Calculated properties

crystal; symmetry; system; method; remark; result
manganese thiophosphate (MnPS3); -; 2D slab; hybrid DFT (HSE06); not the ground state; magnetization M 1.00 μB per atom
rhombohedral BiSbSeTe2; R3m, #160; 2D slab, 2 layers; r2SCAN+rVV10; doubtful; E_vac − E_CBM 4.54 eV